Simulation summary

Calculations on zincblende zinc sulphide (F-43m, #216) with GLLB-SC yield a computed GLLB-SC direct–fundamental gap difference of 0.00 eV. With GLLB-SC, we obtain for SrP6N12H4 (Fmm2) a computed GLLB-SC direct–fundamental gap difference of 0.19 eV. Calculations on CaZn(AsO4)(OH) (P212121) with GLLB-SC yield a computed GLLB-SC direct–fundamental gap difference of 0.00 eV.